Computed values

DFT-PBE gives ThReSi (space group P4/nmm, tetragonal) a theoretical density of 11.78 g/cm³, an E_hull (compound itself excluded from the hull) of 87 meV/atom, an E_coh of 6.70 eV/atom and a N(EF) of 0.80 per eV per atom.
DFT (r2SCAN) gives NaTh3As4 (space group R-3m, rhombohedral) a theoretical density of 7.59 g/cm³, an E_coh of 5.17 eV/atom and a N(EF) of 0.281 per eV per atom.
DFT (r2SCAN) predicts that K3PO4 (space group Pmmn) has a theoretical density of 2.66 g/cm³, an E_hull (compound itself excluded from the hull) of 19 meV/atom and an E_coh of 4.54 eV/atom. In experiments on K3PO4 (orthorhombic, Pnma), the density is 2.564 g/cm³ (290 K, listed as specific gravity).
r2SCAN+rVV10 predicts that K2HfI6 (space group R-3, rhombohedral) has a theoretical density of 4.60 g/cm³, an E_hull (compound itself excluded from the hull) of 18 meV/atom and an E_coh of 3.25 eV/atom.
DFT (r2SCAN) predicts that BiBO3 (space group P21/c) has a theoretical density of 6.78 g/cm³, an E_hull (compound itself excluded from the hull) of 0 meV/atom and an E_coh of 5.38 eV/atom.
DFT (r2SCAN) gives BaMg4Si3 (space group P4/mmm, tetragonal) a theoretical density of 2.90 g/cm³, an E_hull (compound itself excluded from the hull) of -11 meV/atom, an E_coh of 3.20 eV/atom and a N(EF) of 0.11 per eV per atom.
DFT (r2SCAN) gives Y2RuGe (space group Fm-3m) a theoretical density of 6.96 g/cm³, an E_hull (compound itself excluded from the hull) of 218 meV/atom, an E_coh of 5.11 eV/atom and a N(EF) of 0.51 per eV per atom.
DFT (r2SCAN) gives Lu3BiV4O16 (space group P-4m2, tetragonal) a theoretical density of 6.29 g/cm³, an E_hull (compound itself excluded from the hull) of 10 meV/atom and an E_coh of 6.26 eV/atom.
DFT-PBE gives Ba3Ga2Al6 (space group I4/mmm, tetragonal) a theoretical density of 4.11 g/cm³, an E_coh of 3.19 eV/atom and a N(EF) of 0.26 per eV per atom.
DFT (r2SCAN) predicts that URh2Cd2 (space group I4/mmm, tetragonal) has a theoretical density of 11.89 g/cm³, an E_coh of 4.05 eV/atom and a N(EF) of 0.557 per eV per atom.
DFT (r2SCAN) gives Li2EuSiS4 (space group I-42m, tetragonal) a theoretical density of 3.34 g/cm³, an E_hull (compound itself excluded from the hull) of -24 meV/atom and an E_coh of 4.28 eV/atom.
DFT (r2SCAN) predicts that Al2Hf5N8 (space group P-3m1, trigonal) has a theoretical density of 10.31 g/cm³, an E_hull (compound itself excluded from the hull) of 120 meV/atom, an E_coh of 6.86 eV/atom and a N(EF) of 0.10 per eV per atom.
DFT (r2SCAN) predicts that W5Zn2C4 (space group R3m) has a theoretical density of 14.10 g/cm³, an E_coh of 6.71 eV/atom and a N(EF) of 0.159 per eV per atom.
DFT (r2SCAN) gives CoZnGe (space group P4/nmm, tetragonal) a theoretical density of 7.96 g/cm³, an E_hull (compound itself excluded from the hull) of 37 meV/atom, an E_coh of 3.40 eV/atom and a N(EF) of 0.43 per eV per atom.
r2SCAN+rVV10 predicts that AlHF2 (space group C2/c, monoclinic) has a theoretical density of 2.76 g/cm³, an E_hull (compound itself excluded from the hull) of 34 meV/atom and an E_coh of 4.56 eV/atom.
r2SCAN+rVV10 gives CaRu2Si2 (space group I4/mmm, tetragonal) a theoretical density of 5.93 g/cm³, an E_coh of 5.82 eV/atom and a N(EF) of 0.284 per eV per atom.
DFT (r2SCAN) gives Au2Pb (space group Pbcn) a theoretical density of 15.38 g/cm³, an E_hull (compound itself excluded from the hull) of 8 meV/atom, an E_coh of 3.28 eV/atom and a N(EF) of 0.15 per eV per atom.
DFT (r2SCAN) predicts that Y2BrF5 (space group P21/c, monoclinic) has a theoretical density of 4.82 g/cm³.
r2SCAN+rVV10 gives TaNBr2 (space group Imm2, orthorhombic) a theoretical density of 6.29 g/cm³, an E_hull (compound itself excluded from the hull) of 431 meV/atom and an E_coh of 4.75 eV/atom.
DFT (r2SCAN) predicts that Li5SiN3 (space group C2/m, monoclinic) has a theoretical density of 2.24 g/cm³, an E_hull (compound itself excluded from the hull) of -77 meV/atom and an E_coh of 3.89 eV/atom. Measurements on Li5SiN3 (cubic, Ia-3) find a density of 2.23 g/cm³.
DFT (r2SCAN) gives Ni2Cu5Zn4 (space group Immm, orthorhombic) a theoretical density of 8.89 g/cm³, an E_hull (compound itself excluded from the hull) of 15 meV/atom, an E_coh of 3.28 eV/atom and a N(EF) of 0.30 per eV per atom.
r2SCAN+rVV10 predicts that BaSr3CaPt5 (space group Cmcm) has a theoretical density of 9.10 g/cm³, an E_coh of 4.91 eV/atom and a N(EF) of 0.113 per eV per atom.
DFT (r2SCAN) gives ZrCuSn (space group Pnma, orthorhombic) a theoretical density of 8.12 g/cm³, an E_hull (compound itself excluded from the hull) of -28 meV/atom, an E_coh of 4.71 eV/atom and a N(EF) of 0.38 per eV per atom.
DFT (r2SCAN) predicts that ErPt (space group Cmcm, orthorhombic) has a theoretical density of 14.17 g/cm³, an E_hull (compound itself excluded from the hull) of 10 meV/atom and a N(EF) of 0.61 per eV per atom.
r2SCAN+rVV10 predicts that KSiN2H (space group Pca21, orthorhombic) has a theoretical density of 2.72 g/cm³, an E_hull (compound itself excluded from the hull) of 64 meV/atom and an E_coh of 4.37 eV/atom.
DFT-PBE gives Ba3Cu2Au2 (space group Immm, orthorhombic) a theoretical density of 6.99 g/cm³, an E_coh of 3.07 eV/atom and a N(EF) of 0.67 per eV per atom.
r2SCAN+rVV10 gives Hf2CS MAX phase (space group P63/mmc) a theoretical density of 11.30 g/cm³, an E_coh of 7.57 eV/atom and a N(EF) of 0.143 per eV per atom.
r2SCAN+rVV10 gives NiAs-type PtSb a theoretical density of 12.74 g/cm³, an E_hull (compound itself excluded from the hull) of 12 meV/atom, an E_coh of 4.88 eV/atom and a N(EF) of 0.44 per eV per atom.
DFT (r2SCAN) gives Ti3Nb2Si3 (space group P63/mcm, hexagonal) a theoretical density of 5.36 g/cm³, an E_hull (compound itself excluded from the hull) of 80 meV/atom, an E_coh of 5.84 eV/atom and a N(EF) of 0.68 per eV per atom.
r2SCAN+rVV10 predicts that MnI2 (space group P-3m1) has a theoretical density of 5.12 g/cm³, an E_hull (compound itself excluded from the hull) of -313 meV/atom and an E_coh of 2.94 eV/atom. Experiment gives it a density of 5.04 g/cm³ (hexagonal, 298 K) and a cohesive energy of 175 kcal/mol (CdI2 type).
DFT (r2SCAN) predicts that Pd2CuAg5 (space group I4mm) has a theoretical density of 10.64 g/cm³, an E_hull (compound itself excluded from the hull) of 38 meV/atom, an E_coh of 3.35 eV/atom and a N(EF) of 0.28 per eV per atom.
r2SCAN+rVV10 predicts that rock-salt RbI (space group Fm-3m) has a theoretical density of 3.62 g/cm³, an E_hull (compound itself excluded from the hull) of -283 meV/atom and an E_coh of 2.85 eV/atom. When RbI (Fm-3m) is measured, the density is 3.55 g/cm³ (NaCl type) and the cohesive energy is 2.7 eV per atom.